Calculated properties

tetragonal Cu₂InBS₄ (I-4, no. 82), (101) facet
functional: r2SCAN
surface energy γ: 0.38 J/m^2

orthorhombic SrSc₂O₄ (strontium scandate) (Cmcm, no. 63)
functional: r²SCAN+rVV10
V/N: 12.5 Å³ per atom

tetragonal Zn₂SiS₄ (I-42m, no. 121)
functional: a fit to the RPA's screening (on r²SCAN's bands)
screening parameter μ: 1.27 Å⁻¹

2H-gallium(III) phosphide
functional: r²SCAN+rVV10
shear modulus G: 57 GPa
Young's modulus (Y): 141 GPa
experiment: GaP (F-43m): shear modulus 56.5 GPa, Young's modulus 142 GPa